With r²SCAN with semicore states, we obtain for an O atom (bonded to 1 In, 1 Ga and 1 Zn at 1.83 to 2.09 Å) (the lower in coupling of 2 such) in amorphous InGaZnO$_{4}$ with a low mass density of 4.75 g cm⁻³ (pristine structure from quench run 7) (remark: such values missed their lab check; a learned potential made the glass) a quadrupole coupling C_Q of ¹⁷O of 4.09 MHz.